Simulation summary

[TASK] MoPtO4 (I41md), on the lattice of MnPtO4: calculated band gap = 0.00 eV
[TASK] NaRhTe2 (P-3m1): calculated lowest direct band-gap energy E_dir = 1.090 eV